Calculated properties

FeCo2 [I4/mmm], (110) slab | r2SCAN | surface energy 2.62 J/m²
Pd4Sb3Te5 [R3], (10-11) surface | r2SCAN+rVV10 | surface energy 0.58 J/m²